DFT results

When (B, F) co-doped rutile TiO2 with 1 B replacing Ti and 1 F replacing O in 8 formula units (lowest-energy arrangement identified, zero stress, space group P1, ideal rutile cell setting with a ≤ b) is calculated with GGA-PBEsol (remark: the same calculation in r2SCAN+rVV10 missed its lab check; the cell is polar, so this may be a frozen ferroelectric's response; undoped rutile TiO2 comes out much too soft), the polar soft-mode frequency ωSM along a is 76 cm⁻¹, the frequency of the b-polarised soft phonon is 65 cm⁻¹, the ω_soft (E ∥ c) is 138 cm⁻¹, the ratio of the soft-mode dielectric strength to the ionic permittivity along a is 0.21, the soft-mode fraction of the ionic dielectric constant along b is 0.12 and the relative weight of the soft mode in the phonon part of the permittivity (E ∥ c) is 0.31.

We ran r²SCAN+rVV10 on Zr-doped Sr3Ti2O7 (Ruddlesden-Popper phase, 1 Ti replaced per 2 formula units) (stress-free, space group C2, the ideal Ruddlesden-Popper cell's axes a ≤ b) (remark: this method missed its lab check; the cell is polar, so this may be a frozen ferroelectric's response) and found that its polar soft-mode frequency ωSM along a is 48 cm⁻¹, its frequency of the b-polarised soft phonon is 60 cm⁻¹, its ω_soft (E ∥ c) is 199 cm⁻¹, its ratio of the soft-mode dielectric strength to the ionic permittivity along a is 0.10, its soft-mode fraction of the ionic dielectric constant along b is 0.23 and its relative weight of the soft mode in the phonon part of the permittivity (E ∥ c) is 0.22.

When perovskite SrTiO3 with 1 Si for Ti in 8 formula units (stress-free, space group R-3, pseudocubic axes a ≤ b ≤ c) is calculated with GGA-PBEsol (remark: the same calculation in r2SCAN+rVV10 missed its lab check; omits the quantum motion that keeps real SrTiO3 non-polar), the polar soft-mode frequency ωSM along a is 49 cm⁻¹, the frequency of the b-polarised soft phonon is 49 cm⁻¹, the ω_soft (E ∥ c) is 49 cm⁻¹, the ratio of the soft-mode dielectric strength to the ionic permittivity along a is 0.41, the soft-mode fraction of the ionic dielectric constant along b is 0.41 and the relative weight of the soft mode in the phonon part of the permittivity (E ∥ c) is 0.41.

We ran r²SCAN+rVV10 on a (001) superlattice of rutile TiO2 and SnO2 (3 and 1 cation planes in turn, stress-free, space group Imma, the ideal rutile cell's axes a ≤ b) (remark: this method missed its lab check; undoped rutile TiO2 comes out much too soft) and found that its polar soft-mode frequency ωSM along a is 82 cm⁻¹, its frequency of the b-polarised soft phonon is 82 cm⁻¹, its ω_soft (E ∥ c) is 79 cm⁻¹, its ratio of the soft-mode dielectric strength to the ionic permittivity along a is 0.68, its soft-mode fraction of the ionic dielectric constant along b is 0.68 and its relative weight of the soft mode in the phonon part of the permittivity (E ∥ c) is 0.77.

When anatase TiO2 with 1 Nd for Ti and 1 F for O in 8 formula units (lowest arrangement found, stress-free, space group Cm, the ideal anatase cell's axes a ≤ b) is calculated with r²SCAN+rVV10 (remark: this method missed its lab check; the cell is polar, so this may be a frozen ferroelectric's response; its symmetry isn't settled), the polar soft-mode frequency ωSM along a is 142 cm⁻¹, the frequency of the b-polarised soft phonon is 21 cm⁻¹, the ω_soft (E ∥ c) is 308 cm⁻¹, the ratio of the soft-mode dielectric strength to the ionic permittivity along a is 0.10, the soft-mode fraction of the ionic dielectric constant along b is 0.39 and the relative weight of the soft mode in the phonon part of the permittivity (E ∥ c) is 0.16.

We ran DFT-LDA on Ruddlesden-Popper Sr3Ti2O7 ((001) film at +1% biaxial strain, space group I4/mmm, the ideal Ruddlesden-Popper cell's axes a ≤ b) (remark: the same calculation in r2SCAN+rVV10 missed its lab check; functionals disagree on whether it's polar; its symmetry isn't settled; r2SCAN+rVV10 missed a lab check of how strain shifts anatase's soft mode) and found that its polar soft-mode frequency ωSM along a is 61 cm⁻¹, its frequency of the b-polarised soft phonon is 61 cm⁻¹, its ω_soft (E ∥ c) is 201 cm⁻¹, its ratio of the soft-mode dielectric strength to the ionic permittivity along a is 0.49, its soft-mode fraction of the ionic dielectric constant along b is 0.49 and its relative weight of the soft mode in the phonon part of the permittivity (E ∥ c) is 0.29.

When NaCl-type MgO with 1 Ba substituted for Mg per 16 formula units (stress-free, space group Im-3m, pseudocubic axes a ≤ b ≤ c) is calculated with r²SCAN+rVV10 (remark: this method missed its lab check), the polar soft-mode frequency ωSM along a is 96 cm⁻¹, the frequency of the b-polarised soft phonon is 96 cm⁻¹, the ω_soft (E ∥ c) is 96 cm⁻¹, the ratio of the soft-mode dielectric strength to the ionic permittivity along a is 0.45, the soft-mode fraction of the ionic dielectric constant along b is 0.45 and the relative weight of the soft mode in the phonon part of the permittivity (E ∥ c) is 0.45.

When the perovskite phase of CaTiO3 (epitaxial (001) film, in-plane biaxial strain of 0%, orthorhombic Pnma, pseudocubic cell with a ≤ b) is calculated with r²SCAN+rVV10 (remark: this method missed its lab check; r2SCAN+rVV10 missed a lab check of how strain shifts anatase's soft mode), the polar soft-mode frequency ωSM along a is 70 cm⁻¹, the frequency of the b-polarised soft phonon is 67 cm⁻¹, the ω_soft (E ∥ c) is 67 cm⁻¹, the ratio of the soft-mode dielectric strength to the ionic permittivity along a is 0.75, the soft-mode fraction of the ionic dielectric constant along b is 0.27 and the relative weight of the soft mode in the phonon part of the permittivity (E ∥ c) is 0.80.

When rutile TiO2 with 2 Si for Ti in 8 formula units (one quasi-random cell, stress-free, space group Cm, the ideal rutile cell's axes a ≤ b) is calculated with DFT-LDA (remark: the same calculation in r2SCAN+rVV10 missed its lab check; the cell is polar, so this may be a frozen ferroelectric's response; its symmetry isn't settled; undoped rutile TiO2 comes out much too soft), the polar soft-mode frequency ωSM along a is 16 cm⁻¹, the frequency of the b-polarised soft phonon is 16 cm⁻¹, the ω_soft (E ∥ c) is 181 cm⁻¹, the ratio of the soft-mode dielectric strength to the ionic permittivity along a is 0.82, the soft-mode fraction of the ionic dielectric constant along b is 0.82 and the relative weight of the soft mode in the phonon part of the permittivity (E ∥ c) is 0.11.

When a perovskite-type SrTiO3/SrHfO3 superlattice with (111) interfaces (cation planes per layer: 1/3, stress: 0, space group: P21/c, axes: pseudocubic, a ≤ b ≤ c) is calculated with GGA-PBEsol (remark: the same calculation in r2SCAN+rVV10 missed its lab check; omits the quantum motion that keeps real SrTiO3 non-polar), the polar soft-mode frequency ωSM along a is 125 cm⁻¹, the frequency of the b-polarised soft phonon is 97 cm⁻¹, the ω_soft (E ∥ c) is 97 cm⁻¹, the ratio of the soft-mode dielectric strength to the ionic permittivity along a is 0.18, the soft-mode fraction of the ionic dielectric constant along b is 0.10 and the relative weight of the soft mode in the phonon part of the permittivity (E ∥ c) is 0.10.

We ran DFT-LDA on the perovskite phase of BaTiO3 (epitaxial (111) film, 0% in-plane biaxial strain, R3m symmetry, axes apc ≤ bpc ≤ cpc) (remark: the same calculation in r2SCAN+rVV10 missed its lab check; functionals give different space groups; the cell is polar, so this may be a frozen ferroelectric's response; r2SCAN+rVV10 missed a lab check of how strain shifts anatase's soft mode) and found that its polar soft-mode frequency ωSM along a is 152 cm⁻¹, its frequency of the b-polarised soft phonon is 152 cm⁻¹, its ω_soft (E ∥ c) is 152 cm⁻¹, its ratio of the soft-mode dielectric strength to the ionic permittivity along a is 0.87, its soft-mode fraction of the ionic dielectric constant along b is 0.13 and its relative weight of the soft mode in the phonon part of the permittivity (E ∥ c) is 0.18.

When TiO2:Er (rutile, 2 Er_Ti + 1 V_O in 8 f.u.) (most stable arrangement identified, unstressed, Imm2 (No. 44), ideal rutile frame with a ≤ b) is calculated with GGA-PBEsol (remark: the same calculation in r2SCAN+rVV10 missed its lab check; undoped rutile TiO2 comes out much too soft), the polar soft-mode frequency ωSM along a is 213 cm⁻¹, the frequency of the b-polarised soft phonon is 213 cm⁻¹, the ω_soft (E ∥ c) is 117 cm⁻¹, the ratio of the soft-mode dielectric strength to the ionic permittivity along a is 0.15, the soft-mode fraction of the ionic dielectric constant along b is 0.15 and the relative weight of the soft mode in the phonon part of the permittivity (E ∥ c) is 0.22.

We ran DFT-LDA on (Ga, Ta) co-doped SrTiO3 perovskite (1 Ga and 1 Ta on Ti sites per 8 f.u.) (most stable configuration found, fully relaxed, R-3 symmetry, pseudocubic a ≤ b ≤ c) (remark: the same calculation in r2SCAN+rVV10 missed its lab check; functionals disagree on whether it's polar; omits the quantum motion that keeps real SrTiO3 non-polar) and found that its polar soft-mode frequency ωSM along a is 36 cm⁻¹, its frequency of the b-polarised soft phonon is 36 cm⁻¹, its ω_soft (E ∥ c) is 36 cm⁻¹, its ratio of the soft-mode dielectric strength to the ionic permittivity along a is 0.61, its soft-mode fraction of the ionic dielectric constant along b is 0.61 and its relative weight of the soft mode in the phonon part of the permittivity (E ∥ c) is 0.61.

When anatase TiO2 with 2 Y for Ti and 1 W for Ti in 8 formula units (lowest arrangement found, stress-free, space group P1, the ideal anatase cell's axes a ≤ b) is calculated with r²SCAN+rVV10 (remark: this method missed its lab check; the anatase cell is partly reconstructed), the polar soft-mode frequency ωSM along a is 449 cm⁻¹, the frequency of the b-polarised soft phonon is 138 cm⁻¹, the ω_soft (E ∥ c) is 208 cm⁻¹, the ratio of the soft-mode dielectric strength to the ionic permittivity along a is 0.10, the soft-mode fraction of the ionic dielectric constant along b is 0.18 and the relative weight of the soft mode in the phonon part of the permittivity (E ∥ c) is 0.13.

We ran GGA-PBEsol on Hf-doped Sr2TiO4 (Ruddlesden-Popper phase, 2 Ti replaced per 4 formula units) (lowest arrangement found, stress-free, space group P21/c, the ideal Ruddlesden-Popper cell's axes a ≤ b) (remark: the same calculation in r2SCAN+rVV10 missed its lab check) and found that its polar soft-mode frequency ωSM along a is 137 cm⁻¹, its frequency of the b-polarised soft phonon is 137 cm⁻¹, its ω_soft (E ∥ c) is 334 cm⁻¹, its ratio of the soft-mode dielectric strength to the ionic permittivity along a is 0.17, its soft-mode fraction of the ionic dielectric constant along b is 0.17 and its relative weight of the soft mode in the phonon part of the permittivity (E ∥ c) is 0.52.

We ran GGA-PBEsol on the perovskite phase of LaInO3 (orthorhombic Pnma, fully relaxed, pseudocubic setting with a ≤ b ≤ c) (remark: the same calculation in r2SCAN+rVV10 missed its lab check) and found that its polar soft-mode frequency ωSM along a is 103 cm⁻¹, its frequency of the b-polarised soft phonon is 136 cm⁻¹, its ω_soft (E ∥ c) is 136 cm⁻¹, its ratio of the soft-mode dielectric strength to the ionic permittivity along a is 0.39, its soft-mode fraction of the ionic dielectric constant along b is 0.21 and its relative weight of the soft mode in the phonon part of the permittivity (E ∥ c) is 0.21.

We ran DFT-LDA on SrTiO3 (perovskite, 4 f.u. cell, 1 La in place of Sr, 1 Al in place of Ti) (lowest arrangement found, (111) film at +2% biaxial strain, space group P1, pseudocubic axes a ≤ b ≤ c) (remark: the same calculation in r2SCAN+rVV10 missed its lab check; functionals disagree on how polar it is; for one orientation of the dopants; the cell is polar, so this may be a frozen ferroelectric's response; r2SCAN+rVV10 missed a lab check of how strain shifts anatase's soft mode; omits the quantum motion that keeps real SrTiO3 non-polar) and found that its polar soft-mode frequency ωSM along a is 64 cm⁻¹, its frequency of the b-polarised soft phonon is 64 cm⁻¹, its ω_soft (E ∥ c) is 138 cm⁻¹, its ratio of the soft-mode dielectric strength to the ionic permittivity along a is 0.20, its soft-mode fraction of the ionic dielectric constant along b is 0.52 and its relative weight of the soft mode in the phonon part of the permittivity (E ∥ c) is 0.33.

We ran DFT-LDA on perovskite SrHfO3 ((001) film at -3% biaxial strain, space group I4/mcm, pseudocubic axes a ≤ b) (remark: the same calculation in r2SCAN+rVV10 missed its lab check; its symmetry isn't settled; r2SCAN+rVV10 missed a lab check of how strain shifts anatase's soft mode) and found that its polar soft-mode frequency ωSM along a is 130 cm⁻¹, its frequency of the b-polarised soft phonon is 130 cm⁻¹, its ω_soft (E ∥ c) is 212 cm⁻¹, its ratio of the soft-mode dielectric strength to the ionic permittivity along a is 0.32, its soft-mode fraction of the ionic dielectric constant along b is 0.32 and its relative weight of the soft mode in the phonon part of the permittivity (E ∥ c) is 0.89.

When a periodic stack of TiO2 and SiO2 (101) layers sharing one rutile lattice (layers 1 and 1 cation planes thick, unstressed P21 cell, in the ideal rutile frame) is calculated with r²SCAN+rVV10 (remark: this method missed its lab check; the cell is polar, so this may be a frozen ferroelectric's response; undoped rutile TiO2 comes out much too soft), the polar soft-mode frequency ωSM along a is 104 cm⁻¹, the frequency of the b-polarised soft phonon is 85 cm⁻¹, the ω_soft (E ∥ c) is 200 cm⁻¹, the ratio of the soft-mode dielectric strength to the ionic permittivity along a is 0.83, the soft-mode fraction of the ionic dielectric constant along b is 0.78 and the relative weight of the soft mode in the phonon part of the permittivity (E ∥ c) is 0.46.

When TiO2:Ba,H (rutile, 1 Ba_Ti + 2 H_i in 16 f.u.) (lowest-energy arrangement identified, zero stress, space group P1, ideal rutile cell setting with a ≤ b) is calculated with GGA-PBEsol (remark: the same calculation in r2SCAN+rVV10 missed its lab check; the rutile cell is partly reconstructed; the rutile cell can't hold a distortion that may lower it; the cell is polar, so this may be a frozen ferroelectric's response; undoped rutile TiO2 comes out much too soft), the polar soft-mode frequency ωSM along a is 98 cm⁻¹, the frequency of the b-polarised soft phonon is 98 cm⁻¹, the ω_soft (E ∥ c) is 101 cm⁻¹, the ratio of the soft-mode dielectric strength to the ionic permittivity along a is 0.13, the soft-mode fraction of the ionic dielectric constant along b is 0.11 and the relative weight of the soft mode in the phonon part of the permittivity (E ∥ c) is 0.14.

When TiO2:Sc (rutile, 2 Sc_Ti + 1 V_O in 8 f.u.) ((110) film with in-plane lattice fixed to SnO2, most favorable arrangement found, space group Cm, No. 8, a ≤ b in the ideal rutile frame) is calculated with GGA-PBEsol (remark: the same calculation in r2SCAN+rVV10 missed its lab check; for one orientation of the dopants; the cell is polar, so this may be a frozen ferroelectric's response; r2SCAN+rVV10 missed a lab check of how strain shifts anatase's soft mode; undoped rutile TiO2 comes out much too soft), the polar soft-mode frequency ωSM along a is 118 cm⁻¹, the frequency of the b-polarised soft phonon is 118 cm⁻¹, the ω_soft (E ∥ c) is 88 cm⁻¹, the ratio of the soft-mode dielectric strength to the ionic permittivity along a is 0.13, the soft-mode fraction of the ionic dielectric constant along b is 0.11 and the relative weight of the soft mode in the phonon part of the permittivity (E ∥ c) is 0.21.

When (Mg, Nb) co-doped SrTiO3 perovskite (1 Mg and 2 Nb on Ti sites per 8 f.u.) (most stable configuration found, fully relaxed, P1 symmetry, pseudocubic a ≤ b ≤ c) is calculated with r²SCAN+rVV10 (remark: this method missed its lab check; the cell is polar, so this may be a frozen ferroelectric's response; its symmetry isn't settled; omits the quantum motion that keeps real SrTiO3 non-polar), the polar soft-mode frequency ωSM along a is 25 cm⁻¹, the frequency of the b-polarised soft phonon is 58 cm⁻¹, the ω_soft (E ∥ c) is 109 cm⁻¹, the ratio of the soft-mode dielectric strength to the ionic permittivity along a is 0.69, the soft-mode fraction of the ionic dielectric constant along b is 0.71 and the relative weight of the soft mode in the phonon part of the permittivity (E ∥ c) is 0.10.

We ran r²SCAN+rVV10 on NaCl-type MgO (I4/mmm phase, (001) film, biaxial strain of -1%, a ≤ b in pseudocubic notation) (remark: this method missed its lab check; r2SCAN+rVV10 missed a lab check of how strain shifts anatase's soft mode) and found that its polar soft-mode frequency ωSM along a is 446 cm⁻¹, its frequency of the b-polarised soft phonon is 446 cm⁻¹, its ω_soft (E ∥ c) is 388 cm⁻¹, its ratio of the soft-mode dielectric strength to the ionic permittivity along a is 1, its soft-mode fraction of the ionic dielectric constant along b is 1 and its relative weight of the soft mode in the phonon part of the permittivity (E ∥ c) is 1.

When a periodic stack of TiO2 and SiO2 (100) layers sharing one rutile lattice (2 and 1 cation planes in turn, stress-free, space group Pnnm, the ideal rutile cell's axes) is calculated with GGA-PBEsol (remark: the same calculation in r2SCAN+rVV10 missed its lab check; undoped rutile TiO2 comes out much too soft), the polar soft-mode frequency ωSM along a is 155 cm⁻¹, the frequency of the b-polarised soft phonon is 179 cm⁻¹, the ω_soft (E ∥ c) is 147 cm⁻¹, the ratio of the soft-mode dielectric strength to the ionic permittivity along a is 0.22, the soft-mode fraction of the ionic dielectric constant along b is 0.17 and the relative weight of the soft mode in the phonon part of the permittivity (E ∥ c) is 0.79.